compound; case; method; d_Br-La (new bond, product) [Å]
(0001) LaF3 surface; ligand transfer F* + HBr → Br* + HF, which hands Br to a top La atom (originally bonded to 9 F), cell area 1.33 nm²; r²SCAN+rVV10; 3.07